## a Si vacancy near the interface of SiO2 on 4H-SiC(11-20), 0.7 Å into the 4H-SiC from interface 1, at a site bonded to 3 C + 1 O
r²SCAN results
remark: one site in one model; a metastable level in HSE06; the defect moves or rebonds away from this site; includes a wider rearrangement of the stack; its rebonding leaves an atom further out short of a bond; the same calculation in HSE06 missed its lab check
(0/-1) charge transition level above the VBM of 4H-SiC: 2.33 eV
(-1/-2) charge transition level above the VBM of 4H-SiC: 2.53 eV